Calculated properties

With r²SCAN, we obtain for BeCd₄S₅ [I4̄, No. 82] a stiffness coefficient c11 of 90.8 GPa, a stiffness coefficient c12 of 49.7 GPa, a stiffness coefficient c13 of 57.2 GPa, a stiffness coefficient c33 of 87.0 GPa, a stiffness coefficient c44 of 32.3 GPa and a stiffness coefficient c66 of 25.8 GPa. Calculations on Co4RhS8 [C2/m] with r²SCAN yield a Co 3d projected DOS at the Fermi level (states/eV per Co atom) of 0.78, a Rh 4d projected DOS at the Fermi level (states/eV per Rh atom) of 0.93 and a S 3p projected DOS at the Fermi level (states/eV per S atom) of 0.48.